| formula | space group | system | method | remark | result |
|---|---|---|---|---|---|
| wurtzite gallium nitride | No. 186 | Be-O pair (Be_Ga–O_N), charge 0, atom: Be with 3 N at 1.73 Å, part of the defect | DFT-r2SCAN | - | ground-state Bader charge of Be 1.71 e |
| titanium disilicide | No. 63 | vacancy-mediated Be diffusion, on Si's site, paired with a vacancy of Si, axes a < c < b | DFT-r2SCAN | - | Bader atomic charge of beryllium in the transition-state configuration 0.86 e; magnetic moment of Be at the transition state 0 Bohr magnetons; relaxation volume at the saddle point -7.7 Å^3; closest Be-Ti contact in the saddle-point configuration 2.49 Å; closest Be-Si contact in the saddle-point configuration 2.59 Å |
| tantalum | No. 229 | vacancy-mediated Be diffusion, on Ta's site, paired with a vacancy of Ta | DFT-r2SCAN | - | Bader charge on Be in the most stable configuration 0.00 e; m_Be, lowest-energy state 0 Bohr magnetons; ground-state relaxation volume -15.1 Å^3; nearest beryllium-tantalum separation in the lowest-energy state 2.78 Å |
| vanadium nitride | No. 187 | vacancy-mediated Be diffusion, on N's site, paired with a vacancy of N | DFT-r2SCAN | a structure wasn't relaxed in its final electronic state | Bader atomic charge of beryllium in the transition-state configuration 0.36 e; magnetic moment of Be at the transition state 0.01 Bohr magnetons; relaxation volume at the saddle point 8.7 Å^3; closest Be-N contact in the saddle-point configuration 1.62 Å |